{"formula": "intermetallic RuAl", "sg": "No. 221", "case": "Ta randomly substituted for Al, c = 6.1/100 per lattice site, or 12% relative to Al sites only", "xc": "PBEsol", "d_min(Ta–Ta) [Å]": 3.06, "shortest Ta–Al distance [Å]": 2.92, "shortest Ta–Ru distance [Å]": 2.56, "d_min(Al–Al) [Å]": 2.92, "shortest Al–Ru distance [Å]": 2.55, "d_min(Ru–Ru) [Å]": 2.92}